Calculated properties

## L12 Pt<sub>3</sub>In [Pm-3m, no. 221], (111) in-plane biaxial strain of +1.6%, no out-of-plane cell relaxation
revPBE results
remark: doubtful: it includes the strain energy of another functional's geometry
elastic strain energy: -25.63 meV/atom

## monoclinic MnAu intermetallic [C2/m, no. 12], ε<sub>biax</sub> = -1.5% in the (100) plane
PBEsol results
remark: doubtful: a label or description may not fit the structure that was computed
elastic strain energy: 7.551 meV/atom
avg. in-plane stress (+ = tension): -4.824 GPa

## LaRh3 [R-3m], +2% uniaxial strain along [11-20], other dimensions held
PET-OMat-S (machine-learned potential) results
elastic strain energy: 4.693 meV/atom
tension-positive uniaxial stress: 3.998 GPa

## rhombohedral indium gallium aluminum arsenide (In<sub>2</sub>Ga<sub>2</sub>AlAs<sub>5</sub>) [R3m, no. 160], shear strain of +3.6% between the [11-20] and [1-100] directions
PBEsol results
elastic strain energy: 3.623 meV/atom
shear stress σ<sub>s</sub>: 1.305 GPa

## trigonal Bi2 Cu2 In1 Pd2 Sn1 [P3m1, no. 156], shear strain of +2.25% between the [1-100] and [0001] directions
PET-OMat-S (machine-learned potential) results
elastic strain energy: 0.969 meV/atom
shear stress σ<sub>s</sub>: 0.669 GPa

## tetragonal sodium lithium fluoride (Na<sub>4</sub>LiF<sub>5</sub>) [I4/mmm, no. 139], ε<sub>biax</sub> = -2% in the (001) plane
PBE results
elastic strain energy: 3.371 meV/atom
avg. in-plane stress (+ = tension): -2.328 GPa

## monoclinic N2 O1 Si1 Ti1 [Cc, no. 9], ε<sub>biax</sub> = -1.2% in the (010) plane
r²SCAN results
elastic strain energy: 2.515 meV/atom
avg. in-plane stress (+ = tension): -2.099 GPa

## c-boron monophosphide, ε<sub>biax</sub> = -4.5% in the (111) plane
r²SCAN results
elastic strain energy: 77.46 meV/atom
avg. in-plane stress (+ = tension): -25.21 GPa

## monoclinic antimony(III) sulfide (Sb<sub>2</sub>S<sub>3</sub>) [C2/m, no. 12], ε<sub>biax</sub> = +1.5% in the (001) plane
PBE+D3(BJ) results
elastic strain energy: 2.280 meV/atom
avg. in-plane stress (+ = tension): 1.004 GPa

## HfTiVN3 [I4mm], -1.2% biaxial strain in the (001) plane
PET-OMat-S (machine-learned potential) results
elastic strain energy: 5.779 meV/atom
avg. in-plane stress (+ = tension): -7.813 GPa

## tetragonal titanium zirconium tin oxide (Ti<sub>2</sub>ZrSnO<sub>8</sub>) [I-4, no. 82], uniaxial [001] strain of -1.2%
PET-OMAD-S+D3(BJ) (machine-learned potential) results
elastic strain energy: 1.049 meV/atom
tension-positive uniaxial stress: -2.768 GPa

## monoclinic yttrium indium aluminum nitride (Y<sub>6</sub>InAlN<sub>8</sub>) [C2/m, no. 12], uniaxial [100] strain of -0.75%
r²SCAN results
elastic strain energy: 0.747 meV/atom
tension-positive uniaxial stress: -2.341 GPa